First-principles data

With r²SCAN, we obtain for Cr3Ge (Pm-3n) an energy of formation of 0.08 eV/atom.
Calculations on NbMo4 (I4/m) with GGA-PBEsol yield an energy of formation of -0.07 eV/atom.
With r²SCAN, we obtain for Ti2CoRhCu2 (Amm2) (1 + 1 superlattice) an energy of formation of -0.35 eV/atom.
Calculations on TaNbNi3 (P4mm) (1 + 1 superlattice) with MACE-MPA-0 (machine-learned potential) yield an energy of formation of -0.25 eV/atom.